First-principles data

With LDA, we obtain for monoclinic FeWS2Se2 [C2/m] an average DOS within approximately ±0.2 eV of the Fermi level of 0.724 states/eV per atom, a spin polarization near the Fermi level of -19.18 % and a largest local magnetic moment (spin contribution) of 1.993 Bohr magnetons.
With MS2, we obtain for In<sub>3</sub>BP<sub>3</sub>As [P3m1, No. 156] an average DOS within approximately ±0.2 eV of the Fermi level of 0.035 states/eV per atom.
Calculations on Ti<sub>4</sub>CN [Cmmm, No. 65] with TM yield an average DOS within approximately ±0.2 eV of the Fermi level of 0.547 states/eV per atom.
With r2SCAN, we obtain for Nb<sub>4</sub>W<sub>2</sub>CoAl [R-3m, No. 166] an average DOS within approximately ±0.2 eV of the Fermi level of 0.483 states/eV per atom, a spin polarization near the Fermi level of 10.85 % and a largest local magnetic moment (spin contribution) of 1.689 Bohr magnetons.
With LDA, we obtain for CuSi [Immm, No. 71] an average DOS within approximately ±0.2 eV of the Fermi level of 0.254 states/eV per atom and a mean carrier speed at the Fermi energy of 8.646 10⁵ m/s.
With PBEsol, we obtain for Sr<sub>2</sub>Ti<sub>2</sub>Bi<sub>2</sub>OF<sub>2</sub> [I4/mmm, No. 139] an average DOS within approximately ±0.2 eV of the Fermi level of 0.392 states/eV per atom.
With LDA, we obtain for AuAg6 [R-3m] (at 2.5 GPa) an average DOS within approximately ±0.2 eV of the Fermi level of 0.274 states/eV per atom.
With LDA, we obtain for D022 vanadium trialuminide (+2% (110) biaxial strain) an average DOS within approximately ±0.2 eV of the Fermi level of 0.261 states/eV per atom, a mean carrier speed at the Fermi energy of 1.999 10⁵ m/s, a strain energy E<sub>s</sub> of 11.39 meV per atom and an average in-plane stress (tensile positive) of 6.283 GPa.